Compound	System	Functional	Remark	Result
amorphous oxide of In and Ga in the atomic ratio 1:2	O atom (bonded to 1 In and 2 Ga at 1.85 to 2.13 Å) (the highest in coupling of 3 such), sample 8, generated by quenching, no defect introduced	HSE06 on r2SCAN geometries	such values missed their lab check; a learned potential made the glass	quadrupole coupling C_Q of ¹⁷O 6.21 MHz
amorphous oxide of Ga and Zn in the atomic ratio 2:1	O atom (bonded to 3 Ga; 3.14 Å from the defect) at an O vacancy (charge 0; the missing O was bonded to 2 Ga and 2 Zn; nearest metals Ga at 1.6 Å, Ga at 1.8 Å, Zn at 2.5 Å, Zn at 2.6 Å and Zn at 2.8 Å)	LAK on r2SCAN geometries	such values missed their lab check; a learned potential made the glass	quadrupole coupling C_Q of ¹⁷O 4.71 MHz
amorphous oxide of In and Ga in the atomic ratio 1:1	O atom (bonded to 3 In and 1 Ga; 3.72 Å from the defect) at interstitial H (charge -1; as a hydroxyl; nearest metals Ga at 2.3 Å, Ga at 2.6 Å, In at 2.6 Å, In at 2.9 Å and Ga at 3.1 Å)	HSE06 on r2SCAN geometries	such values missed their lab check; a learned potential made the glass; metals trap two of the electrons, and in HSE06 such forms are almost never as stable as charge +1; includes a lasting rearrangement of the glass	quadrupole coupling C_Q of ¹⁷O 2.29 MHz
amorphous 3:1:1 indium-gallium-zinc oxide	O atom (bonded to 2 In and 2 Ga; 3.96 Å from the defect) at interstitial H (charge -1; as a hydroxyl; nearest metals Zn at 2.6 Å, In at 2.9 Å, In at 2.9 Å, Ga at 3.0 Å and In at 3.1 Å)	HSE06 on r2SCAN geometries	such values missed their lab check; a learned potential made the glass; it may ionize in a larger cell; metals trap two of the electrons, and in HSE06 such forms are almost never as stable as charge +1	quadrupole coupling C_Q of ¹⁷O 1.63 MHz
amorphous 4:1:1 indium-gallium-zinc oxide	O atom (bonded to 3 In and 2 Zn at 2.05 to 2.61 Å), sample 5, generated by quenching, no defect introduced	DFT (r2SCAN)	such values missed their lab check; a learned potential made the glass	quadrupole coupling C_Q of ¹⁷O -1.86 MHz; field-gradient asymmetry η 0.89
amorphous In-Zn oxide (In:Zn = 1:3)	O atom (bonded to 1 In and 3 Zn; 3.01 Å from the defect) at an O vacancy holding two H (charge 0; as two H on metals; the missing O was bonded to 4 Zn; nearest metals Zn at 1.7 Å, Zn at 2.0 Å, Zn at 2.5 Å, Zn at 3.1 Å and Zn at 3.4 Å)	LAK on r2SCAN geometries	such values missed their lab check; a learned potential made the glass; includes a lasting rearrangement of the glass	quadrupole coupling C_Q of ¹⁷O -2.87 MHz
amorphous Ga-Zn oxide (Ga:Zn = 1:1)	O atom (bonded to 2 Ga and 2 Zn at 1.89 to 2.22 Å), defect-free, quenched sample 8	DFT (r2SCAN)	such values missed their lab check; a learned potential made the glass	quadrupole coupling C_Q of ¹⁷O 2.90 MHz; field-gradient asymmetry η 0.84
amorphous 2:1:3 indium-gallium-zinc oxide	O atom (bonded to 3 In and 1 Zn; 3.88 Å from the defect) at an O vacancy (charge +2; the missing O was bonded to 2 In and 2 Zn; nearest metals Zn at 2.1 Å, In at 2.3 Å, In at 2.3 Å, Zn at 2.4 Å and Zn at 3.5 Å)	HSE06 on r2SCAN geometries	such values missed their lab check; a learned potential made the glass	quadrupole coupling C_Q of ¹⁷O -1.82 MHz
amorphous 1:3:6 indium-gallium-zinc oxide	O atom (bonded to 1 Ga and 3 Zn; 3.06 Å from the defect) at an O vacancy (charge 0; the missing O was bonded to 1 Ga and 2 Zn; nearest metals Zn at 1.3 Å, Ga at 1.6 Å, Ga at 2.8 Å, Zn at 2.9 Å and Zn at 3.4 Å)	HSE06 on r2SCAN geometries	such values missed their lab check; a learned potential made the glass; the sign means little, as η is near 1	quadrupole coupling C_Q of ¹⁷O 3.00 MHz
amorphous oxide of Ga and Zn in the atomic ratio 5:1	O atom (bonded to 3 Ga; 3.72 Å from the defect) at interstitial H (charge -1; as a hydroxyl; nearest metals Ga at 2.4 Å, Ga at 2.5 Å, Ga at 2.5 Å, Ga at 2.6 Å and Zn at 2.6 Å)	DFT (r2SCAN)	such values missed their lab check; a learned potential made the glass; metals trap two of the electrons; includes a lasting rearrangement of the glass	quadrupole coupling C_Q of ¹⁷O 5.77 MHz; field-gradient asymmetry η 0.58
amorphous In-Ga-Zn oxide (In:Ga:Zn = 3:2:1)	O atom (bonded to 1 In, 1 Ga and 1 Zn; 3.07 Å from the defect) at an O vacancy holding one H (charge +1; as H on metal; the missing O was bonded to 1 Ga and 3 Zn; nearest metals Ga at 1.8 Å, Zn at 2.1 Å, Zn at 2.4 Å, Zn at 2.5 Å and In at 3.2 Å)	DFT (r2SCAN)	such values missed their lab check; a learned potential made the glass	quadrupole coupling C_Q of ¹⁷O 3.63 MHz; field-gradient asymmetry η 0.82
amorphous 1:4:1 indium-gallium-zinc oxide	O atom (bonded to 2 Ga and 1 Zn; 3.11 Å from the defect) at an O vacancy (charge 0; the missing O was bonded to 3 Ga and 1 Zn; nearest metals Ga at 1.4 Å, Ga at 1.8 Å, Ga at 2.4 Å, Zn at 2.5 Å and Ga at 3.7 Å)	LAK on r2SCAN geometries	such values missed their lab check; a learned potential made the glass	quadrupole coupling C_Q of ¹⁷O 3.91 MHz